tetradymite-type Sb2SeTe2 (space group R-3m, rhombohedral), Lu dopant on a Sb site, substituted fraction x = 1/14 | PET-OMat-S+D3(BJ) (machine-learned potential) | substitution energy: -3.16 eV
Ge1 O8 Ti1 Zr2 (space group #21), Nb_Ti defect, 1/4 substitution | BEEF-vdW (remark: doubtful: it includes the strain energy of another functional's geometry) | substitution energy: 1.71 eV
Ge1 Pd1 Pt1 (space group #157), Ga_Ge defect (next to 6 Pd and 3 Pt), 1/9 substitution | PBEsol | substitution energy: -0.19 eV
NaCl-type InSe, Nb_In defect, 1/16 substitution | PBEsol (remark: doubtful) | substitution energy: -0.07 eV
Cu1 Si1 Y1 (space group #194), Zn_Si defect, 1/8 substitution | HSE06 | substitution energy: 1.56 eV
rhombohedral LaAlO3 (space group #167), Ta_La defect, 1/8 substitution | TM (remark: doubtful: it includes the strain energy of another functional's geometry) | substitution energy: 7.79 eV
famatinite Cu3SbS4 (space group I-42m), Ag substituting for Sb, 1 in 4 | HSE06 | substitution energy: 2.84 eV
HfRhPtAl (space group I-4m2), Ta substituting for Hf, 1 in 8 | r2SCAN-L | substitution energy: 1.32 eV
Cu1 Pt1 Ta1 Zn1 (space group #216), Ni_Pt defect, 1/8 substitution | r2SCAN+rVV10 | substitution energy: 0.96 eV
beta-MoSi2 (space group P6222), Pd substituting for Si, 1 in 18 | HSE06 (remark: doubtful: it includes the strain energy of another functional's geometry) | substitution energy: 1.14 eV
C5 N3 Zr8 (space group #166), B_C defect (site 2 of 3), 1/10 substitution | HSE06 | substitution energy: 0.97 eV
Mn1 Nb2 Si2 (space group #127), Sb_Si defect, 1/12 substitution | HSE06 (remark: not the ground state; doubtful: it includes the strain energy of another functional's geometry) | substitution energy: 2.29 eV